Nb$_{7}$HfN$_{8}$ in #47 | PET-OMAD-S (machine-learned potential) | formation energy from the elements -1.28 eV atom⁻¹
BiNbTe4 in Imma, under biaxial strain of +1% in the (010) plane, other dimensions fixed | DFT (r2SCAN) | calculated energy band gap 0.00 eV